- activated complex in the gas-phase protolytic reaction between GeCl4 and H2O2 that yields GeCl3OOH and HCl, singlet path: ωB97X-D3(BJ) Ge-Cl distance (breaking bond) 2.63 Å, Ge-Cl Mayer bond order (breaking bond) 0.48, H-O distance (breaking bond) 1.17 Å, H-O Mayer bond order (breaking bond) 0.49, Ge-O distance (forming bond) 1.92 Å, Ge-O Mayer bond order (forming bond) 0.73